Computed values

Task: estimate the PBEsol on r²SCAN geometries result for an N vacancy (in the electrode's outer plane; nearest its centre are Ta at 1.8 Å, Ta at 2.2 Å and Ta at 2.2 Å) in a stack of TaN(001)–amorphous Al₂O₃–TaN(001) junction with O added at an areal density of 4.8 nm⁻² (remark: atoms' shifts narrowly missed their lab check; one small model of the interface; the stack has a lower, rebuilt form).
Answer: defect-induced initial-state Ta 4f CLS of a single atom at 1.8 Å from the centre of the defect -0.22 eV, defect-induced chemical shift of the tantalum 4f binding energy (initial state, one atom, lower-valued of 2 environments at 2.2 Å from the defect centre) -0.24 eV, change in Ta 4f binding energy on introducing the defect (initial-state model, single atom, higher in value of 2 kinds of site 2.2 Å from the defect centre) -0.13 eV, initial-state ΔBE(Ta 4f) due to the defect (avg. of 2 atoms, 2.3 Å from defect center) -0.39 eV, defect-induced initial-state O 1s CLS of a single atom at 2.7 Å from the centre of the defect 0.36 eV and defect-induced initial-state O 1s CLS of a single atom at 2.9 Å from the centre of the defect 0.13 eV